DFT results

SevenNet-l3i5 (machine-learned potential) run on NaZrPO5 (C2/c) finished: lowest optical phonon at the zone centre (negative if imaginary) = -29.62 cm⁻¹